(100) Na2MgSnSe4 surface [I-4], 17.2 Å film / mTASK / electron affinity: 3.4 eV
(010) GaAl4PAs4 surface [Imm2], 10.0 Å film / DFT-HSE06 / electron affinity: 4.3 eV
In2Po5 [C2/m], 2D sheet, 2 layers / HSE12 / electron affinity: 3.7 eV
thallium bromide (TlBr) [Cmcm], 2D sheet, 2 layers / DFT (LDA) / electron affinity: 3.1 eV
(100) Hg3STe2 surface [Cmc21], 20.0 Å film / HSE03 / electron affinity: 4.7 eV
KTaO3 [C2/c], (010) surface, 10.6 Å film / DFT-r2SCAN / electron affinity: 2.5 eV
(11-20) Be2HgZnTe4 surface [P3m1], 8.3 Å film / DFT-HSE06 / electron affinity: 3.3 eV
(010) Ga2MnWO8 surface [Cmmm], 10.0 Å film / DFT-HSE06 / electron affinity: 6.3 eV
(110) Ag2PbBr4 surface [C2/m], 12.7 Å film / WC / electron affinity: 4.0 eV
calcium chloride (CaCl2) [P42/mnm], (101) face, 10.4 Å film / DFT-HSE06 / electron affinity: 1.8 eV
RbBa2TaO5 [Immm], (010) surface, 12.9 Å film / DFT-r2SCAN / electron affinity: 2.4 eV
HfZrS4, 2D sheet / sX-LDA / electron affinity: 5.4 eV